Crystal & Space group & Functional & Formation energy [eV/atom] \\
\hline
D022 Pd$_3$Nb & - & r²SCAN & -0.4 \\
Ba24Bi15O60(PO4) & R3m & r²SCAN & -2.0 \\